Relaxed structures from a DFT study of interstitial H in amorphous In-Hf-Zn oxide (In:Hf:Zn = 3:1:2)

They can include metastable forms and reference structures, such as a clean host or a free molecule. Learned potentials proposed many of the starting structures, and made any amorphous part.

A periodic cell (HHf10In30O85Zn20, charge -1), relaxed in r2SCAN:
146
Lattice="12.2729 0 0 0 12.2729 0 0 0 12.2729" pbc="T T T"
O 8.343 4.409 0.106
Hf 8.71 10.59 0.139
O 6.458 2.434 0.438
In 1.888 0.579 0.746
Zn 8.323 1.89 0.747
O 12.129 10.057 0.816
O 3.189 2.325 0.88
In 6.384 4.655 0.904
Zn 10.2 6.98 0.9
O 2.207 7.866 0.941
Zn 2.938 4.386 1.085
Zn 1.806 9.713 1.086
O 9.536 8.774 1.215
O 10.471 2.632 1.313
Zn 4.357 7.381 1.268
O 5.166 12.133 1.317
O 5.167 9.194 1.401
O 9.774 11.755 1.603
O 6.279 6.605 1.663
In 7.492 8.326 1.791
In 5.046 1.894 1.936
In 12.213 3.758 1.933
Zn 9.226 4.15 1.876
O 10.741 5.413 1.93
O 7.493 10.636 1.932
O 4.702 4.149 2.04
O 2.352 11.249 2.03
Zn 11.088 0.865 2.113
O 0.637 1.521 2.095
O 1.603 4.913 2.414
In 10.942 9.705 2.494
Hf 5.532 10.684 2.632
O 7.983 1.69 2.681
In 1.422 6.99 2.711
O 7.528 4.375 2.933
O 3.582 6.764 2.968
O 11.716 7.82 3.102
O 8.728 7.064 3.263
Hf 8.521 12.13 3.303
Zn 1.624 2.076 3.634
Zn 3.887 4.951 3.631
O 6.352 8.571 3.755
H 5.525 3.592 3.921
In 6.951 6.312 3.896
O 10.432 0.626 4.005
O 0.061 3.256 4.039
In 10.525 6.093 3.958
O 9.411 10.234 3.972
In 2.005 10.752 4.07
O 1.958 8.544 4.231
O 4.148 10.322 4.203
O 12.201 10.263 4.195
O 6.837 11.422 4.227
O 3.024 3.316 4.33
In 4.358 1.446 4.507
Hf 7.918 3.085 4.528
O 9.74 3.966 4.506
In 4.18 8.074 4.455
O 2.309 0.569 4.632
O 0.445 6.174 4.682
O 5.779 3.169 4.758
O 5.2 5.912 4.867
In 7.783 9.37 5.165
O 8.216 1.244 5.298
In 11.004 2.33 5.338
In 1.428 4.465 5.251
Hf 0.117 8.229 5.327
In 10.746 11.205 5.43
O 10.553 7.253 5.725
O 5.028 0.478 6.207
O 7.543 7.486 6.15
O 7.478 4.208 6.261
O 11.74 0.515 6.426
In 4.232 10.592 6.427
O 2.074 10.835 6.417
In 7.17 12.067 6.389
O 1.003 2.832 6.534
O 4.184 8.403 6.495
O 8.936 10.709 6.542
In 1.555 0.677 6.594
In 5.346 4.692 6.605
O 2.966 5.169 6.592
O 6.297 10.108 6.626
O 11.536 9.704 6.761
O 1.203 7.84 6.925
In 9.188 6.862 7.22
O 10.242 2.767 7.29
Zn 6.043 8.077 7.431
Zn 8.514 3.638 7.733
In 3.007 7.04 7.701
O 4.643 3.243 7.919
In 2.437 3.61 8.008
O 5.236 6.305 7.971
In 1.055 9.668 8.037
Zn 10.982 1.1 8.131
O 2.65 1.38 8.176
In 4.804 1.149 8.255
O 6.848 0.181 8.447
Zn 11.285 3.978 8.425
O 9.549 5.258 8.447
In 10.045 10.086 8.356
O 4.254 11.316 8.402
O 0.678 4.782 8.631
O 9.818 12.079 8.837
O 9.382 8.171 8.858
Zn 6.024 10.62 9.057
O 2.659 8.736 9.194
O 6.406 8.771 9.222
O 1.038 11.412 9.366
O 11.967 1.926 9.549
O 11.775 9.348 9.523
O 8.061 3.079 9.566
O 2.939 6.115 9.588
Zn 1.44 1.093 9.744
In 8.313 0.8 9.838
In 5.101 6.021 10.045
O 2.248 3.264 10.085
Zn 11.06 7.664 10.131
In 3.062 10.811 10.074
O 7.257 6.046 10.234
Zn 7.867 7.939 10.204
O 5.34 1.469 10.336
O 10.886 4.136 10.556
Hf 8.992 5.027 10.553
Zn 6.539 3.014 10.7
Hf 0.952 4.819 10.667
O 0.446 6.837 10.741
O 4.979 10.682 10.858
O 2.78 0.493 11.119
Hf 2.328 7.568 11.071
O 10.14 10.514 11.095
In 3.773 2.544 11.171
Hf 12.127 10.704 11.157
O 5.174 4.3 11.27
O 9.817 6.729 11.292
Hf 11.27 2.235 11.427
O 1.781 9.703 11.374
O 7.558 11.887 11.423
O 9.385 1.596 11.45
O 4.445 7.469 11.502
Zn 5.568 9.067 11.609
Zn 5.653 12.255 11.721
O 12.258 0.398 11.83
O 2.36 5.522 11.947
O 7.501 8.939 11.915
O 0.489 3.442 12.181

A periodic cell (HHf10In30O85Zn20, charge -1), relaxed in HSE06:
146
Lattice="12.2729 0 0 0 12.2729 0 0 0 12.2729" pbc="T T T"
O 8.316 4.407 0.092
Hf 8.722 10.59 0.157
O 6.426 2.418 0.443
Zn 8.284 1.835 0.725
In 1.874 0.584 0.75
O 12.106 10.038 0.815
O 3.188 2.323 0.866
In 6.373 4.636 0.897
Zn 10.19 6.971 0.884
O 2.216 7.868 0.958
Zn 2.933 4.386 1.091
Zn 1.779 9.713 1.088
O 9.527 8.764 1.235
O 10.49 2.642 1.3
Zn 4.354 7.397 1.277
O 5.167 12.12 1.333
O 5.202 9.188 1.407
O 9.78 11.753 1.621
O 6.293 6.595 1.657
Zn 9.224 4.136 1.849
In 7.482 8.335 1.794
In 5.016 1.877 1.935
In 12.211 3.77 1.929
O 10.726 5.415 1.944
O 7.504 10.633 1.943
O 4.703 4.151 2.04
O 2.305 11.257 2.036
Zn 11.085 0.886 2.126
O 0.641 1.55 2.088
O 1.585 4.929 2.392
In 10.939 9.69 2.505
Hf 5.549 10.679 2.648
O 8.009 1.678 2.669
In 1.435 6.991 2.726
O 7.532 4.363 2.918
O 3.593 6.773 2.993
O 11.723 7.817 3.116
O 8.711 7.06 3.288
Hf 8.531 12.125 3.322
Zn 1.616 2.085 3.644
Zn 3.912 4.953 3.646
H 5.539 3.557 3.85
In 6.927 6.286 3.828
O 6.354 8.571 3.765
O 10.439 0.63 4.021
O 0.056 3.268 4.043
In 10.513 6.102 3.956
O 9.418 10.231 3.982
In 2.005 10.758 4.074
O 1.961 8.553 4.23
O 4.143 10.317 4.203
O 12.203 10.262 4.197
O 6.839 11.413 4.228
O 3.016 3.334 4.334
In 4.348 1.462 4.516
Hf 7.912 3.072 4.518
O 9.729 3.957 4.514
In 4.185 8.086 4.466
O 2.308 0.573 4.635
O 5.78 3.169 4.703
O 0.467 6.176 4.679
O 5.23 5.91 4.878
In 7.776 9.372 5.176
O 8.2 1.225 5.281
In 11.005 2.338 5.334
In 1.427 4.469 5.259
Hf 0.13 8.223 5.324
In 10.755 11.203 5.432
O 10.577 7.226 5.731
O 5.022 0.481 6.201
O 7.573 7.531 6.205
O 7.448 4.148 6.264
O 11.749 0.517 6.421
In 4.23 10.594 6.429
O 2.08 10.84 6.416
In 7.166 12.068 6.391
O 1.023 2.831 6.522
O 4.188 8.402 6.498
O 8.941 10.716 6.537
In 1.556 0.676 6.587
In 5.355 4.696 6.61
O 2.954 5.177 6.601
O 6.289 10.13 6.623
O 11.54 9.707 6.763
O 1.214 7.853 6.929
In 9.217 6.89 7.229
O 10.257 2.769 7.281
Zn 6.049 8.068 7.446
Zn 8.524 3.633 7.726
In 3.005 7.041 7.702
O 4.624 3.223 7.865
In 2.437 3.598 7.994
O 5.226 6.291 7.984
In 1.056 9.668 8.041
Zn 10.985 1.103 8.128
In 4.795 1.146 8.244
O 2.641 1.371 8.17
In 10.056 10.093 8.344
O 6.851 0.19 8.445
O 9.528 5.269 8.435
O 4.245 11.322 8.399
Zn 11.277 3.979 8.451
O 0.686 4.766 8.635
O 9.815 12.077 8.83
O 9.398 8.19 8.86
Zn 6.011 10.625 9.047
O 2.653 8.751 9.198
O 6.412 8.783 9.227
O 1.048 11.399 9.372
O 11.772 9.36 9.525
O 11.972 1.913 9.559
O 8.051 3.072 9.563
O 2.939 6.14 9.59
Zn 1.442 1.081 9.744
In 8.32 0.784 9.842
O 2.283 3.276 10.074
In 5.093 6.025 10.056
Zn 11.072 7.664 10.133
In 3.06 10.813 10.077
O 7.246 6.054 10.229
Zn 7.871 7.944 10.2
O 5.324 1.468 10.322
O 10.847 4.111 10.534
Hf 8.97 5.02 10.538
Zn 6.527 3.005 10.694
Hf 0.997 4.829 10.659
O 0.459 6.837 10.749
O 4.972 10.686 10.854
O 2.771 0.489 11.132
Hf 2.337 7.58 11.076
O 10.142 10.526 11.107
In 3.773 2.531 11.169
Hf 12.126 10.707 11.162
O 5.174 4.3 11.264
O 9.819 6.714 11.28
O 9.383 1.596 11.444
Hf 11.264 2.247 11.429
O 1.783 9.709 11.383
O 4.45 7.479 11.5
O 7.569 11.906 11.452
Zn 5.58 9.074 11.605
Zn 5.653 12.248 11.727
O 12.26 0.4 11.838
O 2.394 5.532 11.937
O 7.514 8.947 11.921
O 0.475 3.479 12.164

A periodic cell (HHf10In30O85Zn20, charge -1), relaxed in r2SCAN:
146
Lattice="12.2729 0 0 0 12.2729 0 0 0 12.2729" pbc="T T T"
Hf 8.709 10.529 0.059
O 8.414 4.366 0.163
O 6.445 2.425 0.538
Zn 8.34 2.161 0.717
In 1.886 0.595 0.773
In 6.373 4.625 0.784
Zn 10.168 6.881 0.812
O 12.061 9.969 0.771
O 3.158 2.302 0.926
O 2.151 7.849 0.949
Zn 1.772 9.688 1.122
Zn 2.841 4.38 1.164
O 6.266 6.645 1.229
Zn 4.37 7.312 1.246
O 9.514 8.671 1.214
O 10.352 2.569 1.344
O 5.033 9.201 1.44
O 5.157 12.143 1.366
O 9.793 11.667 1.506
In 12.085 3.714 1.946
O 4.642 4.204 1.874
O 10.682 5.405 1.945
In 7.507 8.154 1.876
O 7.484 10.588 1.865
In 5.084 1.935 1.995
O 2.269 11.242 2.045
Zn 11.048 0.813 2.055
O 0.566 1.532 2.095
Zn 9.117 4.215 2.136
O 1.429 4.905 2.362
In 10.925 9.619 2.485
Hf 5.533 10.663 2.633
In 1.464 6.949 2.735
O 7.896 1.654 2.871
O 3.603 6.691 2.947
O 7.318 4.419 2.986
Hf 8.501 12.013 3.135
O 11.757 7.8 3.16
O 8.712 6.977 3.349
Zn 4.234 4.891 3.608
Zn 1.488 2.086 3.671
O 6.37 8.628 3.726
O 10.322 0.538 3.965
In 10.593 6.104 3.966
O 9.398 10.218 3.95
O 12.224 3.249 4.117
In 2.05 10.767 4.092
O 2.957 3.429 4.215
O 2.017 8.534 4.242
O 12.235 10.236 4.157
O 4.18 10.317 4.224
O 6.866 11.496 4.222
O 9.556 3.917 4.316
In 4.253 8.025 4.403
In 4.245 1.725 4.481
Hf 7.625 3.009 4.486
In 7.236 6.16 4.477
O 2.291 0.625 4.625
O 0.495 6.167 4.731
O 5.232 6.004 4.91
In 10.703 2.296 5.218
O 5.709 3.102 5.166
In 7.692 9.51 5.163
In 1.439 4.447 5.279
Hf 0.19 8.232 5.341
In 10.824 11.163 5.392
H 5.697 0.108 5.555
O 8.329 1.533 5.749
O 10.614 7.259 5.74
O 4.921 0.429 6.07
O 7.543 4.623 6.099
O 7.587 7.602 6.182
O 11.681 0.564 6.389
In 4.276 10.532 6.432
O 2.108 10.864 6.403
O 4.295 8.392 6.479
In 1.514 0.702 6.588
O 1.17 2.833 6.574
In 5.294 4.654 6.611
O 9.123 10.51 6.556
O 3.046 5.085 6.662
O 6.417 10.359 6.688
O 11.644 9.72 6.789
In 7.83 12.111 6.835
O 1.292 7.83 6.932
O 10.329 2.944 7.221
In 9.266 7.018 7.261
Zn 6.066 8.001 7.445
Zn 8.58 3.801 7.518
In 3.061 7.024 7.716
O 5.23 6.267 7.994
In 1.129 9.676 8.045
Zn 10.899 1.237 8.079
O 4.874 3.216 8.15
In 2.46 3.597 8.09
O 2.717 1.365 8.153
In 4.796 1.048 8.298
Zn 11.277 4.166 8.389
O 9.569 5.363 8.434
O 4.242 11.258 8.398
O 6.758 0.187 8.549
In 10.15 10.186 8.496
O 9.486 12.258 8.527
O 0.728 4.779 8.665
O 9.404 8.27 8.915
Zn 6.011 10.547 9.07
O 2.691 8.746 9.212
O 6.404 8.701 9.195
O 8.005 3.169 9.35
O 1.068 11.408 9.388
O 11.974 1.787 9.545
O 11.842 9.319 9.55
O 2.93 6.124 9.607
Zn 6.141 3.347 9.719
Zn 1.508 1.087 9.759
In 8.151 0.964 9.918
O 2.284 3.2 10.148
In 5.097 6.163 10.097
Zn 11.06 7.629 10.117
In 3.099 10.8 10.134
O 7.251 6.013 10.214
Zn 7.874 7.904 10.226
O 5.399 1.505 10.343
O 10.844 4.074 10.465
Hf 8.947 4.935 10.55
Hf 1 4.808 10.701
O 0.421 6.803 10.76
O 10.12 10.618 10.906
O 5.039 10.721 10.875
O 2.816 0.478 11.148
O 5.193 4.31 11.13
Hf 2.298 7.58 11.093
O 9.782 6.678 11.226
Hf 12.15 10.699 11.168
In 3.868 2.556 11.273
O 9.359 1.693 11.382
Hf 11.268 2.214 11.372
O 1.79 9.715 11.405
O 7.58 11.886 11.443
O 4.38 7.586 11.473
Zn 5.692 0.047 11.777
Zn 5.56 9.13 11.753
O 12.253 0.375 11.875
O 7.501 8.934 11.885
O 2.388 5.522 11.955
O 0.408 3.458 12.175

A periodic cell (HHf10In30O85Zn20, charge -1), relaxed in HSE06:
146
Lattice="12.2729 0 0 0 12.2729 0 0 0 12.2729" pbc="T T T"
Hf 8.712 10.521 0.066
O 8.386 4.351 0.166
O 6.412 2.414 0.542
Zn 8.315 2.159 0.698
In 1.876 0.6 0.77
In 6.366 4.612 0.804
Zn 10.15 6.873 0.798
O 12.043 9.948 0.761
O 3.158 2.3 0.915
O 2.18 7.865 0.964
Zn 1.744 9.698 1.123
Zn 2.851 4.38 1.189
O 6.274 6.634 1.224
Zn 4.381 7.319 1.249
O 9.492 8.654 1.248
O 10.367 2.595 1.33
O 5.087 9.188 1.446
O 5.149 12.131 1.371
O 9.815 11.653 1.525
In 12.084 3.742 1.92
O 4.648 4.197 1.89
In 7.488 8.143 1.897
O 7.499 10.601 1.856
In 5.065 1.915 1.995
O 10.663 5.415 1.969
O 2.223 11.258 2.05
Zn 11.044 0.842 2.06
O 0.567 1.578 2.066
Zn 9.121 4.191 2.168
O 1.409 4.937 2.328
In 10.918 9.627 2.485
Hf 5.556 10.664 2.646
In 1.489 6.963 2.743
O 7.915 1.652 2.848
O 7.314 4.415 3.002
O 3.619 6.702 2.971
Hf 8.51 12.011 3.138
O 11.775 7.822 3.159
O 8.695 6.973 3.386
Zn 4.271 4.896 3.624
Zn 1.477 2.102 3.663
O 6.376 8.658 3.734
In 10.603 6.164 3.947
O 10.329 0.548 3.976
O 9.402 10.222 3.962
O 12.218 3.272 4.105
In 2.055 10.776 4.093
O 2.944 3.451 4.205
O 2.023 8.547 4.24
O 12.237 10.244 4.159
O 4.176 10.314 4.221
O 6.862 11.502 4.185
O 9.527 3.867 4.324
In 4.272 8.035 4.411
In 4.227 1.746 4.478
Hf 7.61 2.98 4.486
In 7.26 6.117 4.519
O 2.28 0.635 4.614
O 0.517 6.181 4.721
O 5.254 6.018 4.932
In 10.717 2.308 5.209
O 5.678 3.123 5.153
In 7.696 9.512 5.169
In 1.437 4.456 5.273
Hf 0.213 8.242 5.338
In 10.831 11.165 5.394
H 5.672 0.14 5.594
O 8.275 1.499 5.743
O 10.639 7.251 5.744
O 4.879 0.452 6.072
O 7.522 4.593 6.107
O 7.607 7.603 6.192
O 11.694 0.56 6.382
In 4.28 10.533 6.429
O 2.119 10.869 6.396
O 1.181 2.831 6.545
O 4.303 8.397 6.48
In 1.518 0.7 6.571
In 5.276 4.649 6.617
O 6.42 10.409 6.638
O 9.134 10.512 6.558
O 3.032 5.08 6.678
O 11.658 9.727 6.79
O 1.309 7.844 6.934
In 7.837 12.099 6.851
O 10.333 2.931 7.207
In 9.29 7.029 7.259
Zn 6.064 7.971 7.448
Zn 8.585 3.79 7.524
In 3.057 7.022 7.723
O 5.194 6.258 8.014
In 1.133 9.678 8.047
Zn 10.908 1.23 8.071
O 2.7 1.357 8.142
O 4.867 3.199 8.132
In 2.437 3.574 8.073
In 4.783 1.043 8.29
Zn 11.251 4.149 8.434
O 9.541 5.368 8.42
O 4.242 11.26 8.392
O 6.762 0.204 8.549
In 10.161 10.174 8.492
O 9.498 12.24 8.534
O 0.719 4.75 8.685
O 9.43 8.265 8.907
O 6.454 8.746 9.144
Zn 6.008 10.572 9.085
O 2.689 8.756 9.216
O 7.988 3.147 9.356
O 1.08 11.392 9.387
O 11.845 9.322 9.549
O 11.975 1.771 9.553
O 2.901 6.133 9.616
Zn 6.124 3.312 9.706
Zn 1.504 1.074 9.762
In 8.171 0.941 9.92
O 2.334 3.205 10.137
In 5.068 6.129 10.116
Zn 11.084 7.618 10.128
In 3.097 10.808 10.131
O 7.218 6.03 10.201
Zn 7.866 7.912 10.201
O 5.373 1.484 10.332
O 10.705 3.981 10.417
Hf 8.898 4.934 10.545
Hf 1.118 4.842 10.696
O 0.454 6.806 10.791
O 10.125 10.609 10.915
O 5.022 10.71 10.875
O 5.2 4.29 11.127
Hf 2.318 7.617 11.105
O 2.805 0.472 11.155
O 9.798 6.646 11.216
Hf 12.147 10.704 11.168
In 3.881 2.539 11.279
O 9.361 1.627 11.41
Hf 11.249 2.231 11.368
O 1.794 9.728 11.41
O 7.575 11.859 11.425
O 4.396 7.596 11.45
Zn 5.694 0.028 11.78
Zn 5.58 9.133 11.759
O 12.262 0.376 11.874
O 7.521 8.931 11.874
O 2.481 5.541 11.964
O 0.372 3.538 12.124

A periodic cell (Hf10In30O85Zn20), relaxed in r2SCAN:
145
Lattice="12.2729 0 0 0 12.2729 0 0 0 12.2729" pbc="T T T"
O 8.346 4.323 0.081
Hf 8.679 10.584 0.197
O 6.16 2.337 0.487
Zn 8.057 1.827 0.562
In 6.38 4.681 0.711
In 1.87 0.623 0.843
Zn 10.136 6.903 0.833
O 12.053 9.98 0.819
O 3.122 2.355 1.042
O 2.137 7.876 0.993
Zn 2.792 4.428 1.138
O 6.229 6.69 1.235
Zn 1.748 9.716 1.163
O 10.498 2.611 1.298
Zn 4.348 7.422 1.278
O 9.478 8.687 1.285
O 5.026 9.308 1.507
O 9.842 11.618 1.65
O 5.074 0.082 1.784
O 4.645 4.296 1.8
Zn 9.191 4.07 1.91
O 10.692 5.397 1.931
In 7.473 8.179 1.918
Zn 11.073 0.818 2.008
In 12.174 3.721 1.988
O 7.472 10.681 1.98
O 2.209 11.265 2.108
O 0.589 1.571 2.177
In 4.951 2.167 2.175
O 1.484 4.931 2.477
In 10.924 9.655 2.54
O 8.041 1.604 2.567
O 7.38 4.375 2.826
In 1.451 7.005 2.782
Hf 5.549 10.7 2.798
O 3.61 6.768 2.988
O 11.746 7.815 3.185
Hf 8.555 12.044 3.296
O 8.707 6.988 3.39
Zn 4.241 4.984 3.521
Zn 1.478 1.935 3.805
O 6.368 8.629 3.769
In 10.601 6.098 3.944
O 10.458 0.538 3.967
O 9.426 10.19 4.028
O 5.666 2.369 4.14
O 3.133 3.407 4.057
In 2.032 10.739 4.138
Hf 7.647 2.872 4.226
O 0.067 3.233 4.268
O 9.553 3.867 4.276
O 1.99 8.537 4.302
O 12.215 10.246 4.272
O 4.16 10.308 4.312
O 6.91 11.413 4.342
In 7.284 6.026 4.431
In 4.261 8.059 4.464
O 2.421 0.549 4.702
O 0.497 6.171 4.77
O 5.283 5.93 4.874
In 10.697 2.287 5.195
In 1.601 4.486 5.167
In 7.793 9.369 5.201
O 8.303 1.273 5.327
In 3.975 1.953 5.342
Hf 0.151 8.257 5.386
In 10.776 11.218 5.498
O 10.588 7.278 5.723
O 7.256 4.223 5.948
O 7.586 7.447 6.211
O 2.016 2.674 6.317
O 5.013 0.473 6.361
O 11.769 0.642 6.437
In 7.211 12.072 6.443
O 4.196 8.365 6.518
In 4.248 10.542 6.495
O 2.08 10.798 6.493
O 8.958 10.726 6.597
In 5.266 4.881 6.695
O 3.064 5.188 6.651
O 6.323 10.07 6.669
In 1.558 0.566 6.751
O 11.537 9.757 6.872
O 1.174 7.855 7.022
O 10.283 2.907 7.188
In 9.317 7.071 7.306
Zn 8.517 3.772 7.426
Zn 6.061 8.15 7.498
In 2.979 7.094 7.77
O 4.849 3.21 7.927
Zn 10.951 1.258 8.141
In 2.598 3.594 8.143
O 5.254 6.393 8.066
In 1.038 9.681 8.156
O 2.696 1.288 8.343
O 9.51 5.316 8.344
In 4.78 0.929 8.431
Zn 11.227 4.157 8.405
O 6.845 0.042 8.526
In 10.036 10.25 8.498
O 4.253 11.133 8.514
O 0.763 4.606 8.575
O 9.728 12.271 8.828
O 9.348 8.319 8.944
Zn 6.042 10.572 9.249
O 7.96 3.192 9.261
O 6.342 8.714 9.347
O 2.63 8.752 9.278
O 1.058 11.438 9.476
O 12.025 1.91 9.595
Zn 6.096 3.396 9.611
O 2.918 6.121 9.626
O 11.751 9.382 9.629
In 8.171 0.942 9.873
Zn 1.496 1.134 9.914
In 5.11 6.286 10.149
O 2.43 3.264 10.217
O 7.258 6.056 10.227
Zn 11.023 7.684 10.191
In 3.087 10.827 10.239
O 5.453 1.585 10.279
Zn 7.879 7.942 10.324
O 10.861 4.166 10.457
Hf 8.912 4.923 10.509
Hf 1.033 4.809 10.648
O 0.41 6.798 10.676
O 5.223 4.37 11.073
Hf 2.252 7.603 11.129
O 10.069 10.628 11.077
O 5.052 10.91 11.052
O 9.73 6.697 11.239
Hf 12.086 10.746 11.23
O 2.847 0.526 11.262
O 9.298 1.864 11.34
Hf 11.237 2.304 11.419
In 3.982 2.567 11.398
O 4.339 7.681 11.509
O 1.761 9.742 11.458
O 7.608 12.14 11.717
Zn 5.527 9.225 11.817
O 12.21 0.441 11.943
O 2.338 5.586 11.978
O 7.465 9.023 11.956
Zn 5.685 0.168 12.09
O 0.451 3.518 12.17
